Simulation summary

At the HSE06 hybrid DFT level, trigonal ordered Ba0.5Sr0.5O (P-3m1, trigonal) shows a formation energy of -2.58 eV/atom.
At the revTPSS level, trigonal SiC (P3m1, trigonal) (-2% biaxial strain in the (11-20) plane) shows an electron effective mass of 0.34 m_e. Experiment gives unstrained SiC (α, wurtzite, P63mc) an electron mass of 0.6 m_e.